First-principles data

## Ta2NbVO10 (Pm)
PBEsol results
average nearest-neighbor distance around Ta (CN = 5): 1.926 Å